At the r2SCAN+rVV10 level, a freestanding sheet of HfTaS2Te2 in P2/m, No. 10 (2L) shows a density of states within about 0.2 eV of the Fermi level of 0.496 states/eV per atom.